DFT results

Task: estimate the r2SCAN+rVV10 result for Ru4Si3(001) [Pnma] on top of Ir(110) [Fm-3m].
Answer: work of separation 6.08 J/m², shortest distance across 2.47 Å and contact potential -0.36 eV

Task: estimate the r2SCAN+rVV10 result for P21/c As2Se3(010) on P-4m2 InGaAs2(100) [zincblende (110)].
Answer: work of separation 0.43 J/m², shortest distance across 2.97 Å and interface dipole -0.28 eV

Task: estimate the DFT-r2SCAN result for NbNi3 on Cd2SeTe(001).
Answer: interface energy 1.02 J/m²

Task: estimate the HSE06 + spin-orbit coupling result for the interface of Al0.5In0.5As with Al0.3125In0.6875As, coherently strained to (001)-oriented InP.
Answer: electron barrier from the first layer into the second -0.258 eV, hole barrier from the first layer into the second -0.168 eV, computed first layer's gap 1.429 eV and computed second layer's gap 1.003 eV

Task: estimate the r2SCAN+rVV10 result for NbPd3(001) [I4/mmm] on top of Mg2NF(001) [I41/amd].
Answer: shortest distance across 2.14 Å and interface dipole 2.55 eV

Task: estimate the DFT-r2SCAN result for Nb3Pt on AlAs(110).
Answer: interface energy 1.07 J/m²

Q: What does DFT-r2SCAN give for the Hf/β-Ga2O3(010) interface?
A: The interface energy is -3.23 J/m².

Task: estimate the DFT-HSE06 result for Ga substituting for Si at the NiSi2(001)/Si(001) interface (1.69×10¹⁴ cm⁻²) (remark: an idealized interface; the same calculation in r2SCAN failed its lab check).
Answer: energy relative to the main interface site (in place of Si, in the interior of Si) 1.15 eV, energy relative to the main interface site (in place of Si, in the third atomic layer of Si) 0.40 eV, energy relative to the main interface site (in place of Si, in the second atomic layer of NiSi2) 0.00 eV and energy relative to the main interface site (in place of Si, in the interior of NiSi2) -0.19 eV

Task: estimate the DFT-r2SCAN result for the Ni2Ge/CdSe(000-1) interface.
Answer: interface energy 1.12 J/m²

Q: What does r2SCAN with HSE06 band edges give for the IrGe/ZnO(0001) interface (remark: this method failed its lab check)?
A: The electron barrier is 0.03 eV and the hole barrier is 2.47 eV.

Q: What does r2SCAN+rVV10 with HSE06 band edges give for Bi(0001) bonded to LaPO4(010)?
A: The electron barrier is 3.81 eV.

Q: What does r2SCAN+rVV10 with HSE06 band edges give for In(101) on BeO(11−20) (wurtzite structure)?
A: The electron barrier is 4.81 eV.